Simulation summary

formula & case & functional & mean length of its O-Zn bonds to the surface (before the kick) [Å] & Bader charge of the kicked O (before the kick) [e] & mean Bader charge of the Zn bonded to it (before the kick) [e] \\
\hline
bare wurtzite ZnO(101̄0) & recoil ejection of O from the surface, recoil of the topmost O atom (3 O-Zn bonds to the surface) at 25° to the outward normal, random open azimuth, 1.34 nm² supercell at 0 K & DFT-r2SCAN & 1.89 & -1.22 & 1.25 \\